| formula | symmetry | case | functional | remark | result | lab value |
|---|---|---|---|---|---|---|
| Sr2TiSnO6 | C2/m | holes | r2SCAN + spin-orbit coupling | - | Seebeck coefficient at 600 K (doping 1e+18 per cm³) 788 μV/K; Seebeck coefficient at 600 K (doping 1e+19 per cm³) 589 μV/K; Seebeck coefficient at 600 K (doping 1e+20 per cm³) 392 μV/K; Seebeck coefficient at 600 K (doping 1e+21 per cm³) 202 μV/K | - |
| orthorhombic kappa-Ga2O3 | - | - | r2SCAN | - | highest polar longitudinal frequency 778 cm-1 | - |
| CaF2-type CoSi2 | - | - | r2SCAN | - | vibrational free energy (50 K) 54 meV/atom; vibrational free energy (100 K) 53 meV/atom; vibrational free energy (200 K) 45 meV/atom; vibrational free energy (298 K) 29 meV/atom; vibrational free energy (600 K) -61 meV/atom; vibrational free energy (1000 K) -238 meV/atom | - |
| LuAP (LuAlO3) | - | evaluated at temperature T = 300 K | r2SCAN | - | median free path (heat carriers) 90 nm; median speed (heat carriers) 3.2 km/s; median lifetime (heat carriers) 25 ps | - |
| Gd2Zr2O7 | C2/m, No. 12 | evaluated at temperature T = 300 K | r2SCAN | - | lattice thermal conductivity (a) 5.5 W/(m K); lattice thermal conductivity (b) 4.5 W/(m K); lattice thermal conductivity (c) 4.7 W/(m K) | Gd2Zr2O7 (phase not stated): thermal conductivity 1.6 W/(m K) |
| sulvanite-type Cu3TaSe4 | P-43m, No. 215 | - | r2SCAN | - | rms displacement along one axis at 298 K (Cu) 0.120 Å; rms displacement along one axis at 298 K (Ta) 0.081 Å; rms displacement along one axis at 298 K (Se) 0.101 Å | - |
| InSbS2 | R-3m, No. 166 | - | r2SCAN+rVV10 | has imaginary modes; without LO-TO splitting | top optical phonon 334 cm⁻¹ | - |
| Ba2SrRuO6 | I4/m, No. 87 | - | r2SCAN | - | mean phonon frequency 270 cm-1; Debye temperature of the mean phonon frequency 517 K; widest phonon gap 71 cm-1; zero point energy 50.1 meV/atom; isochoric specific heat at 298 K 0.375 J/(g K) | - |